| Crystal | Symmetry | Case | Theory | Result |
|---|---|---|---|---|
| C6H12N2Te4Sn | C2/c | - | rVV10 | lowest optical phonon at the zone centre (negative if imaginary) 13.08 cm⁻¹ |
| rhombohedral intermetallic La₄NiAg₂Ga | No. 166 | - | SevenNet-l3i5 (machine-learned potential) | lowest optical phonon at the zone centre (negative if imaginary) -28.14 cm⁻¹ |
| monoclinic intermetallic Ba₂Ir₂Al₇Ga | No. 10 | - | MACE-MPA-0 (machine-learned potential) | lowest optical phonon at the zone centre (negative if imaginary) 63.70 cm⁻¹ |
| cubic intermetallic LiZrRhSn | No. 216 | - | DFT (PBEsol) | lowest optical phonon at the zone centre (negative if imaginary) 173.1 cm⁻¹; mean electronic relative permittivity 17.98; long-wavelength refractive index (mean over directions) 4.241; birefringence (extraordinary less ordinary index) 0.000 |
| rhombohedral Ag₃SSe₃V | No. 160 | - | DFT (PBEsol) | lowest optical phonon at the zone centre (negative if imaginary) 38.98 cm⁻¹ |
| cubic intermetallic FeCo₂Zn | No. 225 | - | DFT (PBEsol) | lowest optical phonon at the zone centre (negative if imaginary) 219.8 cm⁻¹ |
| rhombohedral Lu₆MoO₁₂ | - | - | MACE-MPA-0+D3(BJ) (machine-learned potential) | lowest optical phonon at the zone centre (negative if imaginary) 79.28 cm⁻¹ |
| C2H4N4 | P21/c | at 1 GPa | r2SCAN+D3(BJ) | lowest optical phonon at the zone centre (negative if imaginary) 39.61 cm⁻¹ |